Computed values

Task: estimate the DD-r2SCAN result for the carbon-tin pair (C(O)–Sn(Hf)) in baddeleyite-type hafnium oxide (O site surrounded by 3 Hf atoms averaging 2.08 Å away, m_tot(q = +2) = 0 μB, m_tot(q = +1) = 1 μB, q = +2 not in its ground-state configuration) (remark: a lower electronic state was found; one charge is never the lowest (negative U)).
Answer: double donor level (2+/1+) above Ev 2.62 eV and double donor level (2+/1+) below Ec 3.96 eV

Q: What does HISS give for a cadmium-on-indium substitution in cubic indium oxide (In site with O coordination number 6 and average bond distance 2.19 Å, supercell moment 1 μB for charge 0, 0 μB for charge -1) (remark: this method missed its lab check)?
A: The acceptor level (0/1-) above Ev is 1.04 eV and the acceptor level (0/1-) below Ec is 2.50 eV.

Q: What does r2SCAN with HSE06 band edges give for a cobalt-on-lanthanum substitution in hexagonal lanthanum oxide (remark: less sure for a partly filled d or f shell; r2SCAN misplaces the host's 4f levels; the host's gap may be too narrow; this method missed its lab check)?
A: The transition level (3+/1+) above Ev is 0.81 eV, the transition level (3+/1+) below Ec is 4.48 eV, the donor level (1+/0) above Ev is 1.56 eV, the donor level (1+/0) below Ec is 3.72 eV, the acceptor level (0/1-) above Ev is 2.43 eV and the acceptor level (0/1-) below Ec is 2.86 eV.

Q: What does r2SCAN+rVV10 with HSE06 band edges give for Nb on Ge's site in α-GeSe in Pnma (remark: less sure for a partly filled d or f shell)?
A: The donor level (1+/0) above Ev is 0.45 eV and the donor level (1+/0) below Ec is 0.91 eV.

Q: What does HSE06 on r2SCAN geometries give for interstitial Ru in amorphous GeSe (averaged over the lowest-energy site in each cell) (remark: not checked against measurements; a learned potential made the glass; charge or spin leaves the guest in some cells; an electronic state is unsure)?
A: The transition level (4+/3+) above Ev is 0.01 eV, the triple donor level (3+/2+) above Ev is 0.11 eV and the acceptor level (0/1-) above Ev is 0.95 eV.

Q: What does r2SCAN+rVV10 on r2SCAN geometries give for Y dissolved interstitially in a-SiCN:H with 21% H (averaged over the lowest-energy site in each cell) (remark: not checked against measurements; the glass is a bond-switching model; the guest binds to a flaw of the glass in some cells; charge or spin leaves the guest in some cells)?
A: The triple donor level (3+/2+) above Ev is 0.53 eV and the double donor level (2+/1+) above Ev is 0.69 eV.

Task: estimate the DFT-HSE06 result for Cd on Sn's site in rutile SnO2 in P42/mnm (net spin 2 μB at charge 0 and 1 μB at charge -1).
Answer: acceptor level (0/1-) above Ev 0.92 eV and acceptor level (0/1-) below Ec 1.94 eV

Task: estimate the DD-r2SCAN result for Ag on Al's site in wurtzite AlN in P63mc (net spin 2 μB at charge 0 and 1 μB at charge -1).
Answer: acceptor level (0/1-) above Ev 2.20 eV and acceptor level (0/1-) below Ec 4.45 eV

Task: estimate the DD-r2SCAN result for Na on Zn's site next to Na on Zn's site in zinc-blende ZnS in F-43m (in its lowest form at each charge) (remark: the pair may not be bound; not checked against measurements).
Answer: transition level (0/2-) above Ev 1.18 eV, ∂(ε(0/-2) − E_VBM)/∂P 8 meV/GPa and pressure coefficient of EC − ε(0/-2) 54 meV/GPa

Q: What does dielectric-dependent range-separated hybrid r2SCAN give for Hf atom adsorbed on the surface of a freestanding 1T-HfS2 monolayer (remark: such values missed their lab check)?
A: The acceptor level (0/1-) above Ev is 2.36 eV, the acceptor level (0/1-) below Ec is 0.69 eV, the ε(0/-1) − E_vac is -5.13 eV, the double acceptor level (1-/2-) above Ev is 2.74 eV, the double acceptor level (1-/2-) below Ec is 0.31 eV and the ε(-1/-2) − E_vac is -4.75 eV.

Q: What does r2SCAN+rVV10 on r2SCAN geometries give for an added silver atom in amorphous SiOₓ at x = 1.5 (averaged over the lowest-energy site in each cell) (remark: not checked against measurements; the glass is a bond-switching model; charge or spin leaves the guest in some cells)?
A: The donor level (1+/0) above Ev is 1.40 eV and the acceptor level (0/1-) above Ev is 2.13 eV.

Task: estimate the G₀W₀@r2SCAN + r2SCAN+rVV10 relaxation energies result for a silicon-on-magnesium substitution in ordered Mg0.75Cd0.25Te in P-43m, cubic (chemically ordered alloy) (remark: spin-orbit coupling matters here, and is left out; the host's gap may be too narrow; not converged with the cell's size; not checked against measurements).
Answer: double donor level (2+/1+) above Ev 1.55 eV and donor level (1+/0) above Ev 1.75 eV

Q: What does DFT-HSE06 give for Sn on Al's site in α-Al2O3 in R-3c (net spin 0 μB at charge +1 and 1 μB at charge 0) (remark: one charge is never the lowest (negative U))?
A: The donor level (1+/0) above Ev is 5.95 eV and the donor level (1+/0) below Ec is 2.16 eV.

Q: What does DFT-r2SCAN give for the arsenic-copper pair (As(Ga)–Cu(Ga)) in zinc-blende gallium arsenide in F-43m, cubic (lowest-energy configuration for each charge state) (remark: one charge would lose its carrier to a band)?
A: The donor level (1+/0) above Ev is -0.01 eV, the ∂(ε(+1/0) − E_VBM)/∂P is -5 meV/GPa and the pressure coefficient of EC − ε(+1/0) is 115 meV/GPa.

Q: What does DD-RSH-CAM give for an iron-on-titanium substitution in rutile (titanium dioxide) (remark: less sure for a partly filled d or f shell; this method missed its lab check)?
A: The triple donor level (3+/2+) above Ev is 0.77 eV, the triple donor level (3+/2+) below Ec is 3.34 eV, the transition level (2+/1-) above Ev is 0.85 eV, the transition level (2+/1-) below Ec is 3.27 eV, the double acceptor level (1-/2-) above Ev is 3.44 eV and the double acceptor level (1-/2-) below Ec is 0.67 eV.

Task: estimate the DD-PBE0 on r2SCAN geometries result for an added iridium atom in amorphous SiOₓ at x = 1.5 (averaged over the lowest-energy site in each cell) (remark: not checked against measurements; the glass is a bond-switching model).
Answer: triple donor level (3+/2+) above Ev 0.34 eV, double donor level (2+/1+) above Ev 0.47 eV, donor level (1+/0) above Ev 2.56 eV and acceptor level (0/1-) above Ev 3.17 eV

Q: What does r2SCAN with HSE06 band edges + a polaron self-interaction correction give for a silver-on-indium substitution in ordered In0.25Al0.75P in P-43m, cubic (chemically ordered alloy) (remark: less sure for a partly filled d or f shell; may be too deep; the host's gap may be too narrow)?
A: The double acceptor level (1-/2-) above Ev is 1.41 eV and the double acceptor level (1-/2-) below Ec is 0.99 eV.

Q: What does PBEsol on r2SCAN geometries give for an extra Ti atom in amorphous LaAlO3 (mean over cells' lowest sites) (remark: not checked against measurements; a learned potential made the glass; charge or spin leaves the guest in some cells; inside a band)?
A: The donor level (1+/0) above Ev is 3.77 eV.

Q: What does DFT-HSE06 give for the tin-fluorine pair (Sn(Si)–F(i)) in c-silicon (total magnetization (μB): 1 for q = 0, 0 for q = -1, metastable minimum for q = 0) (remark: one charge is never the lowest (negative U))?
A: The acceptor level (0/1-) above Ev is 0.27 eV and the acceptor level (0/1-) below Ec is 0.87 eV.

Task: estimate the r2SCAN with HSE06 band edges result for a niobium-on-aluminum substitution in ordered In0.25Al0.75As in P-43m, cubic (chemically ordered alloy) (remark: less sure for a partly filled d or f shell; a charge may not be stable).
Answer: double donor level (2+/1+) above Ev 0.21 eV, double donor level (2+/1+) below Ec 1.94 eV, acceptor level (0/1-) above Ev 2.08 eV and acceptor level (0/1-) below Ec 0.07 eV

Task: estimate the DFT-HSE06 result for the tin-vacancy pair (Sn(Ge)–V(Si)) in zinc-blende Si0.5Ge0.5 (ordered alloy, ground-state structure in each charge state) (remark: the spin is unsure; not checked against measurements).
Answer: acceptor level (0/1-) above Ev 0.47 eV, ∂(ε(0/-1) − E_VBM)/∂P -11 meV/GPa and pressure coefficient of EC − ε(0/-1) -7 meV/GPa

Q: What does r2SCAN with HSE06 band edges + a polaron self-interaction correction give for a cadmium-on-yttrium substitution in YAG (YAG) in Ia-3d, cubic (remark: the host's gap may be too narrow; the carriers probably lie mostly on the host's atoms; this method missed its lab check)?
A: The acceptor level (0/1-) above Ev is 1.44 eV and the acceptor level (0/1-) below Ec is 4.81 eV.

Task: estimate the HISS result for a technetium-on-silicon substitution in β-silicon nitride (total magnetization (μB): 1 for q = -2, 0 for q = -3, metastable minimum for q = -3) (remark: one charge is never the lowest (negative U); this method missed its lab check).
Answer: triple acceptor level (2-/3-) above Ev 6.47 eV and triple acceptor level (2-/3-) below Ec 0.16 eV

Q: What does PBEsol on r2SCAN geometries give for W dissolved interstitially in a-SiCN:H with 39% H (averaged over the lowest-energy site in each cell) (remark: not checked against measurements; the glass is a bond-switching model; this method may prefer other sites; inside a band)?
A: The triple donor level (3+/2+) above Ev is -0.86 eV.